1. an O vacancy near the interface of orthorhombic HfO2(100) on amorphous Al2O3, 5.8 Å into the orthorhombic HfO2 from interface 2, at a site bonded to 3 Hf: HSE06 (remark: one site in one model; a metastable level; this method missed its lab check) unrelaxed 0 → -1 transition level above the valence band of orthorhombic HfO2 6.23 eV, E_rel (q: 0 → -1, after the vertical transition) 0.79 eV, unrelaxed -1 → 0 transition level above the valence band of orthorhombic HfO2 4.50 eV, E_rel (q: -1 → 0, after the vertical transition) 0.94 eV, mass-weighted atomic displacement on charge capture or emission, ΔQ (0/-1) 3.2 amu^½ Å